Calculated properties

Formula, Symmetry, System, Functional, Remark, Result
amorphous In-Zn mixed oxide with a molar In-to-Zn ratio of 1:2, -, "O atom (bonded to 2 In and 2 Zn; 3.36 Å from the defect) (the lower in shift of 2 such) at an O vacancy (charge +2; the missing O was bonded to 2 In and 2 Zn; nearest metals Zn at 2.3 Å, Zn at 2.3 Å, In at 2.7 Å, In at 3.0 Å and Zn at 3.0 Å)", r²SCAN, "not checked against measurements; a learned potential made the glass; without the cell's charged background, about 0.2 eV higher per unit of positive charge; with the core hole its sign may differ", initial-state O 1s core-level binding energy shift relative to the O average in the defect-free film -0.12 eV; initial-state chemical shift of the O 1s XPS binding energy from the same atom's defect-free value 0.02 eV
W(110)/m-HfO2(010)/W(110) stack with 5.6 extra O atoms per nm², -, O atom (bonded to 3 W at 2.01 to 2.19 Å; 3.2 Å from the defect's centre; 1.1 Å outside the electrode's outer plane) at La on Hf's site (2.7 Å into the monoclinic HfO2(010) from the electrode's outer plane) in a stack, LAK ΔSCF on r2SCAN geometries, atoms' shifts narrowly missed their lab check; one small model of the interface; includes a wider rearrangement of the stack; atoms move off their sites; the shift's zero is unsure by a few tenths of an eV, O 1s binding energy shift referenced to the average in defect-free monoclinic HfO2(010) at 3–5.5 Å from the metal -0.54 eV
Si (silicon), Fd-3m, "Ar_i at the undissociated 60° dislocation core, Burgers vector 1/2⟨110⟩, line along ⟨110⟩, glide plane (111), core structure: glide set, with a 5/7 ring and its core atoms paired along the line, one defect per 15.4 Å of line", HSE06 on r2SCAN geometries, the same calculation in r2SCAN missed its lab check, binding energy to the dislocation in charge state 0 (positive = attractive) 4.70 eV
Zn substituting for Al near the a-Al2O3/a-InGa3Zn2O8 interface, -, "0.2 Å from interface 1 in a-InGa3Zn2O8, coordinated by 5 O", HSE06, one site in one model; a metastable level; the glass itself may hold the carrier; this method missed its lab check; includes rebonding, "vertical transition level relative to the a-InGa3Zn2O8 valence band maximum, q = 0 → -1 2.88 eV; structural relaxation energy after vertical charging, q = 0 to q = -1 2.07 eV; configuration coordinate displacement ΔQ for the 0/-1 transition 6.1 amu^½ Å"
(101)-oriented alpha-cristobalite SiO2 with 4.9 Q3 Si-OH surface sites per nm², -, "band of the O-H stretch of OH bonded to Hf and Si (one mode per cell) at the reacting site before the step Hf-O-H* + InMe3 → Hf-O-InMe2* + CH4 (earlier: HfCl4 binds at O-H and loses Cl as HCl, then H2O replaces the grafted group's Cl with OH, releasing HCl (three times)), cell area 1.6 nm²", r2SCAN+rVV10, not checked against measurements, infrared band strength per cell for out-of-plane polarisation 14 km/mol
"breaking of the Ga-N bond in a cluster model of GaN, GaCl2(H2O)-NHGa(OH)2(H2O), on reaction with OH⁻ in the aqueous phase", -, "microsolvated by 3 additional H2O, c(etchant) = 1 mol/L, bond hydrolysis", LC-ωPBE-D3(BJ)/SMD//B3LYP-D4, "this method missed its lab check; the metal has fewer neighbors than in many solids, so may react far more easily than its film; the metal may hold too few waters; ωB97M-V's barriers on metals are below measured ones; forms with a further bridge, which can be much lower, were left out", Gibbs energy of activation at 25 °C taken as the largest increase from the reactants or any preceding minimum 64.6 kJ/mol; log10(k_Eyring/s⁻¹) per bond at 25 °C with 1 mol/L etchant 1.5
NiSi2, -, "B step (close-packed, with a triangular microfacet) on the (111) surface, fluorite structure, unreconstructed, one layer high", PBEsol, not checked against measurements; not converged with the slab's thickness or the k-mesh; not resolved from the numerical error, A in the step energy per length β(w) = β0 + A/w² (w = terrace width) 200 meV Å
reaction IrCp(CO)2* → Ir(CO)2* + (Cp)* on Ir(111) precovered with 5.6 CO per nm², -, surface cell area 1.61 nm², rev-vdW-DF2, -, "Ir-C separation at the saddle point for the dissociating bond 2.44 angstrom; rigid-slab imaginary frequency at the first-order saddle point, given as a positive number 193 1/cm; net Bader charge of the adsorbate at the transition state -0.15 e; ZPVE correction to the forward barrier height -0.04 eV"
polar orthorhombic (Pca21) ZrO2 with Ca on 6.25% of the cation sites and Mo on 6.25% of the cation sites, -, "stress-free, one quasi-random Zr28Ca2Mo2O64 cell, single domain, axis 1 the long one and 3 along the polarization as counted from fluorite", r2SCAN+rVV10, -, "frozen-ion piezoelectric stress coefficient e33 0.64 C/m2; e33 − e33^(0), with e33^(0) the clamped-ion term -2.75 C/m2; clamped-ion elastic constant C33 419 GPa"
amorphous In-Zn mixed oxide with a molar In-to-Zn ratio of 5:1, -, "O atom (bonded to 4 In; 2.51 Å from the defect) at interstitial H (charge +1; as a hydroxyl; nearest metals In at 2.6 Å, In at 2.6 Å, In at 2.6 Å, In at 2.8 Å and Zn at 2.8 Å)", r²SCAN, "such values missed their lab check; a learned potential made the glass; includes a lasting rearrangement of the glass; the sign means little, as η is near 1", ¹⁷O C_Q 1.39 MHz; electric field gradient asymmetry parameter 0.96
amorphous In-Zn mixed oxide with a molar In-to-Zn ratio of 1:3, -, "O atom (neighbours Zn at 1.91 Å (which has 4 O), Zn at 1.96 Å (4 O), In at 2.07 Å (4 O); 4.51 Å from the defect) at an O vacancy holding one H (charge 0; as H on metal; the missing O was bonded to 2 In and 2 Zn; nearest metals In at 2.0 Å, Zn at 2.1 Å, Zn at 2.3 Å, In at 2.6 Å and Zn at 2.7 Å)", LAK on r2SCAN geometries, a learned potential made the glass; it may ionize in a larger cell; this form is never the stable one in HSE06, local s spin magnetization inside the PAW sphere 0.006 electrons; p-electron spin moment of the atom within its PAW sphere 0.063 electrons
RuHF4(ads) → RuF4(ads) + H(ads) on RuAl(110) with mixed Al/Ru termination, -, -, harmonic transition-state theory on r2SCAN+rVV10//rev-vdW-DF2, the same calculation in rev-vdW-DF2 missed its lab check on barriers; the energy of spin polarization is rev-vdW-DF2's; the slab's lower magnetic state isn't used, "log10 of the reverse rate constant in s⁻¹ at 300 °C, per site at unit coverages 6.0"
Mo(110)-(2×1) with 0.5 ML of O in threefold hollow sites, -, "surface Mo atom (bonded to O and 10 Mo, and to O of the adsorbate; 1.0 Å below the adsorbate-free surface's top heavy atom) beside reacted Hf(MeCp)2Me(OMe) (split into C13H17HfO (on Mo and O) and CH3 (on Mo)), surface concentration Γ = 0.55 nm⁻²", PBEsol ΔSCF on r2SCAN+rVV10 geometries, "its lab check passed, but had no case like this; other products may be lower", "Mo 3d5/2 BE (vs. EF, one-point calibration to experiment) 228.08 eV; Mo 3d5/2 BE shift from the substrate signal 0.18 eV"
an extra Ir atom in amorphous Al2SiO5, -, mean over cells' lowest sites, DD-PBE0 on r2SCAN geometries, not checked against measurements; a learned potential made the glass, E(3+/2+) - E_VBM 2.83 eV; E(2+/+) - E_VBM 3.45 eV; E(+/0) - E_VBM 4.44 eV; E(0/-) - E_VBM 5.32 eV
"(0001) surface of GaN with an F : top-Ga ratio of 3 : 4, loaded with 7.6 HF/nm²", -, 1.05 nm² surface cell, r2SCAN+rVV10, "a rebuilt layer, which a real surface needn't reach; from a provisional projection; the polar slab has an unscreened field", average F-Ga ICOHP for added F bonded to 2 Ga (at least one of them more than 0.6 Å above the F) -4.18 eV; ICOBI_avg(F–Ga) for introduced F bound to 2 Ga (the highest of them more than 0.6 Å above that F) 0.36
short-circuited Mo(110)/Pca2_1-HfO2(001)/Mo(110) heterostructure, -, "8 cation planes thick, bcc Mo strained to fit the film, abrupt single-domain model, polarization counted from cubic fluorite, with 1 O added for each outermost cation at its top interface, polarized away from the top interface", PBEsol with a finer k-mesh on r2SCAN+rVV10 geometries, not checked against measurements; an energy is sensitive to the k-mesh; includes any change in the interface's reconstruction, "formation energy of the O-rich interface from the stoichiometric one, referenced to O2 at 0 K without correction -3.79 eV per O added"
Ru(0001) slab with an ordered (2×2) overlayer of O adatoms in threefold hcp positions (¼ monolayer), -, "surface Ru atom (bonded to O and 9 Ru, and to N of the adsorbate; 1.0 Å below the adsorbate-free surface's top heavy atom) beside intact adsorbed SiH2(NEt2)2, surface concentration Γ = 0.57 nm⁻²", PBEsol ΔSCF on r2SCAN+rVV10 geometries, "its lab check passed, but had no case like this; partly dissociated, with a bond stretched by over 18%; at best metastable, as a reacted form is lower; a bond of the surface opens", "Ru 3d5/2 BE (vs. EF, one-point calibration to experiment) 280.16 eV; Ru 3d5/2 BE shift from the substrate signal 0.17 eV"
zinc-blende aluminum arsenide, F-43m, "Al antisite on the As site, charge +4, atom: As with 5 Al at 2.47 to 2.64 Å, 2.6 Å from the defect", r2SCAN ΔSCF, such values missed their lab check; one k-point can split like atoms by about 0.3 eV, initial-state As 3d binding-energy shift with respect to the pristine crystal 1.82 eV
CH3N(CH3)CHCH2 adsorbed on Al-terminated NiAl(100), -, -, detailed balance with unit sticking on RPBE//rev-vdW-DF2, the same calculation in rev-vdW-DF2 missed its lab check on binding energies, log10 of the rate constant for desorption in s⁻¹ at 200 °C 6.6; log10 of the rate constant for desorption in s⁻¹ at 300 °C 8.8; log10 of the rate constant for desorption in s⁻¹ at 400 °C 10.3
SiH2Cl on Co/Si-terminated CoSi(100) with 3.4 preadsorbed CH2CHCH2 per nm², -, surface cell area 1.17 nm², RPBE//rev-vdW-DF2, "the same calculation in rev-vdW-DF2 missed its lab check on clean surfaces; the layer rearranges into a higher form than its reference, and a lower one may exist", E_f [SiH4(g)/HCl(g)/H2(g) reference] -0.54 eV; adsorption energy difference from the bare surface (positive if weaker) 0.85 eV
gas-phase ligand exchange via proton transfer RuF5 + HN(CH3)2 → Ru(N(CH3)2)F4 + HF, -, -, PBE0-D3(BJ)//ωB97X-D3(BJ), the same calculation in ωB97M-V missed its lab check on activation energies; spin-contaminated, activation enthalpy ΔH‡ at 298 K for the doublet pathway from isolated reactants -57.5 kJ/mol
In substituting for Hf near the a-HfO2/a-InGaZnO4 interface, -, "0.4 Å from interface 1 in a-HfO2, coordinated by 6 O", HISS, one site in one model; includes a wider rearrangement of the stack; involves a charge at which the stack's own anions bond to each other; not converged with the cell's size; the same calculation in HSE06 missed its lab check, "Et − Ev (+1/-1), a-InGaZnO4 2.04 eV"
β-silicon nitride, -, "substitutional vanadium impurity at the Si site, charge -2, spin 3/2, about Cs symmetry, nucleus: Si with 4 N at 1.63 to 1.76 Å, 2.95 Å from the atom with the most spin, mean of 2 alike", PBEsol on HSE06 geometries, -, integrated spin magnetization in the atom's Voronoi volume 0.050 electrons
"hydroxylated monoclinic ZrO2(001), with 7.5 bridging OH per nm², after replacing 0.9 OH per nm² by Cl", -, 1.07 nm² cell, r2SCAN+rVV10, from a provisional projection, "ICOHP_avg,before of retained Zr–O back bonds for surface Zr that ends up bonded to 1 added Cl -4.35 eV; average Zr-O back-bond ICOHP after surface modification (unbroken bonds, surface Zr with 1 added Cl) -4.46 eV"
gas-phase addition pathway from WOCl4 + HF to W(OH)Cl4F, -, -, ωB97M-V//ωB97X-D3(BJ), not checked against measurements, "enthalpy of activation at 298 K (singlet pathway, from separated reactants) 79.0 kJ/mol"
TiSi2, Cmcm, "Ge migration by the vacancy mechanism, on Si's site, paired with a vacancy of Si, axes a < c < b", PBEsol on r2SCAN geometries, the same calculation in r2SCAN missed its lab check, diffusion activation energy at constant vacancy concentration 0.65 eV
monoclinic hafnium oxide, -, "substitutional Y impurity at the Hf site adjacent to a substitutional W impurity at the Hf site, charge +1, atom: O with 1 W at 1.86 Å, 1 Hf at 2.20 Å and 1 Y at 2.37 Å, 1.9 Å from the defect", HSE06 ΔSCF on r2SCAN geometries, such values missed their lab check, O 1s core-level shift relative to the same site in the perfect crystal 0.88 eV; ΔEB(O 1s) relative to the perfect-crystal O site average 0.62 eV
amorphous 1:1:4 indium-gallium-zinc oxide, -, "In atom (with a share of the trapped electrons; neighbours O at 2.13, 2.13 and 2.18 Å; nearest metal Ga at 2.65 Å; 3.42 Å from the defect) at interstitial H (charge -1; as a hydroxyl; nearest metals Zn at 2.5 Å, Zn at 2.7 Å, Zn at 2.8 Å, Zn at 2.8 Å and Ga at 3.0 Å)", r²SCAN, "a learned potential made the glass; metals trap two of the electrons, and in HSE06 such forms are almost never as stable as charge +1", "change in atomic-sphere s occupancy Δns (same atom, with the defect minus without) 0.14"
CH2CH2OH adsorbed on Rh(111) precovered with 2.5 Me-amd per nm², -, "1.57 nm² cell, Me-amd: N,N'-dimethylacetamidinate", r2SCAN+rVV10//rev-vdW-DF2, the same calculation in rev-vdW-DF2 missed its lab check on clean surfaces; the slab's lower magnetic state isn't used; the clean surface's cell may differ in width, adsorption energy difference from the bare surface (positive if weaker) 0.10 eV
O dangling bond (backed by one Si) with added F near the interface of SiO2 on Si0.75Ge0.25(001) strained to Si, -, "d_int = 5.4 Å (in a-SiO2, from interface #1)", r²SCAN, one site in one model; one charge is only metastable; a lower structure may be missing; the passivant doesn't stay bonded at the defect; the defect moves or rebonds away from this site; the same calculation in HSE06 missed its lab check, "trap energy ET − EV for the 0/-1 transition, with respect to the Si0.75Ge0.25 valence band -1.26 eV; trap energy ET − EV for the -1/-2 transition, with respect to the Si0.75Ge0.25 valence band 0.88 eV"
4H-silicon carbide, -, "F interstitial adjacent to interstitial C, 4H polytype, charge -3, atom: Si with 5 C at 1.82 to 1.98 Å, 2.0 Å from the defect", HSE06 ΔSCF on r2SCAN geometries, such values missed their lab check; the frozen core may make Si's shifts 10 to 20% too large, Si 2p core-level shift relative to the same site in the perfect crystal -1.46 eV; ΔEB(Si 2p) relative to the perfect-crystal Si site average -1.44 eV
amorphous 3:2:1 indium-gallium-zinc oxide, -, "O atom (neighbours Zn at 2.00 Å (which has 4 O), In at 2.08 Å (5 O), In at 2.23 Å (6 O), In at 2.27 Å (6 O)), melt-quench model no. 7, without defects, 1 eV smearing, energy calibration from the experimental ZnO peak position", LAK with a full core hole on r2SCAN geometries, such values missed their lab check; a learned potential made the glass, O K-edge XANES onset energy at σ = 0.25 Mb 531.75 eV; O K-edge XAS centroid (528–548 eV) 538.26 eV; energy position of peak 1 of 4 in the O K-edge X-ray absorption near-edge structure 533.4 eV; photon energy of O K-edge absorption peak 2 of 4 537.7 eV; energy of the 3rd of 4 absorption maxima at the oxygen K edge 539.7 eV; position of the 4th of 4 absorption peaks at the O K edge 543.3 eV